DFT results

| compound | symmetry | system | method | calculated band gap E_g [eV] |
|---|---|---|---|---|
| Al3 Ti2 Zn1 | Cmmm | (100) surface, 3.8 Å film | PBEsol+DMFT | 0.00 |
| Br4 Cl2 Hf1 In2 | C2/m | - | vdW-DF-cx | 2.81 |